DFT results

[r2SCAN+rVV10] tetragonal IrNiSn4 intermetallic in P4/mmm, No. 123, (101) facet, 14.5 Å film: γ_surf = 0.94 J m-2
[HSE12s] trigonal Ru2Co5Cu5 intermetallic in P3m1, No. 156, Au(Co) center (site 5 of 5), 20% Au: DOS near E_F (about ±0.4 eV) = 0.331 states/eV per atom, spin polarization around the Fermi energy = -24.76 %, total magnetic moment per cell = 11.72 μ_B, maximum local spin moment = 2.394 μ_B
[HSE06] monoclinic Tl2ReCl2Br4 in C2/m, No. 12 (remark: not the ground state): minimum distance between any two atoms = 2.350 Å
[r2SCAN] monoclinic Mo3Al8 intermetallic in C2/m, No. 12, Pb(Al) center (site 4 of 4), 1 in 24: lattice parameter a = 9.232 Å, unit-cell edge length b = 3.638 Å, lattice constant c = 10.20 Å, mean distance between the dopant and its 12 nearest neighbours = 2.861 Å, per-atom volume change ΔV/V_0 = 2.430 %
[r2SCAN+D3(BJ)-ATM+SOC] monoclinic Sr3Cu2Sn7 intermetallic in P2/m, No. 10, neutral V(Cu) center, 24-atom cell: DOS near E_F (about ±0.4 eV) = 0.404 states/eV per atom
[r2SCAN] tetragonal LaSc2Ga2 intermetallic in I4/mmm, No. 139, neutral V(La) center, 25-atom cell, from the pure elements: ΔE_f = 4.59 eV
[r2SCAN+SOC] monoclinic Sn3Ge7Si6 in Cm, No. 8, neutral V(Sn) center (site 2 of 3), 32-atom cell, from the pure elements (remark: doubtful: it includes the strain energy of another functional's geometry): ΔE_f = 1.98 eV
[r2SCAN+rVV10+SOC] InGaS3 in P61, Ge substituting for Ga, 1 in 6: ΔE_sub = 2.32 eV